DFT results

a GST (0001)/molybdenum diselenide (0001) stack was studied in r2SCAN+rVV10, where its interfacial work of separation equals 0.27 J/m^2, its closest atomic contact across the interface equals 3.64 Å and its interface dipole (ID) equals -0.04 eV.

Fd-3m Pd13Te3(100) on P21/c As2Se3(010) was studied in r2SCAN+rVV10 (remark: this method failed a lab check: work of separation), where its interfacial work of separation equals 1.32 J/m^2.

a MgTe2O5 (110)/zinc indium telluride (100) stack was studied in r2SCAN+rVV10, where its interfacial work of separation equals 0.36 J/m^2, its closest atomic contact across the interface equals 2.04 Å and its interface dipole (ID) equals -0.60 eV.

Fm-3m YSb(100) on I41/amd Sn(100) was studied in r2SCAN+rVV10, where its interfacial work of separation equals 0.75 J/m^2, its closest atomic contact across the interface equals 3.08 Å and its junction contact potential equals 0.00 eV.